Computed values

formula & space group & system & theory & result \\
\hline
Fe4Cd3Ge & P4/mmm & - & DFT-PBEsol & atomic volume 14 Å³ per atom \\
Cd5Ru6P & Immm, orthorhombic & P = 5 GPa & DFT-PBEsol & net spin moment 0.0 μ_B/atom \\
Sn2H2Cl4 & P21/c & - & rVV10 & theoretical VBM–CBM gap 2.8 eV \\
ordered TiCo2Ga0.5Al0.5 & P4/mmm, tetragonal & - & SCAN & net spin moment 0.3 μ_B/atom \\
Mg2Cd3S4Te & R3m & - & DFT (LDA) & theoretical smallest valence-to-conduction band gap at the same k-point 0.331 eV \\
IrFeSc2 & P4/mmm, tetragonal & - & DFT (r2SCAN) & net spin moment 0.4 μ_B/atom \\
Co3Ni2 & I4/mmm, tetragonal & - & PET-OMat-S (machine-learned potential) & G_H 98.19 GPa; Young's modulus E in the Hill approximation 248.6 GPa; C11 344.1 GPa; C12 54.45 GPa; C13 135.1 GPa; C33 253.8 GPa \\
Ge5SnSTeSe4 & Cm & - & DFT-PBEsol & volumetric mass density 5.770 g/cm³; mean NN distance 2.668 Å; lattice constant a 17.59 Å; unit-cell parameter b 3.976 Å; unit cell dimension c 8.131 Å; cell angle beta (conventional cell) 104.3 degrees \\
Cu2La2O5 & Pbam, orthorhombic & - & PBEsol+DMFT & max. long-lived d moment (PM state) 0.778 Bohr magnetons; max. d-shell μ_inst 0.920 Bohr magnetons \\
AuS2Br & C222_1, orthorhombic & - & SCAN+rVV10 & conduction-band effective mass 0.37 m₀ \\
Cd3Au4Sc2 & P-3m1, trigonal & - & hybrid DFT (HSE06) & theoretical VBM–CBM gap 0.0 eV \\
AsSe2 & R-3m, rhombohedral & using the SbSe2 cell parameters & DFT (LDA) & D(E) averaged from about 0.2 eV below to about 0.2 eV above E_F 0.737 states/eV per atom \\